## amorphous Ga2O3, Ga atom (bonded to 6 O; 3.11 Å from the defect) at interstitial H (charge -1; as a hydroxyl; nearest metals Ga at 2.5 Å, Ga at 2.5 Å, Ga at 2.8 Å, Ga at 2.9 Å and Ga at 3.1 Å)
LAK on r²SCAN geometries results
remark: such values missed their lab check; a learned potential made the glass; metals trap two of the electrons
C_Q(⁷¹Ga): 19.6 MHz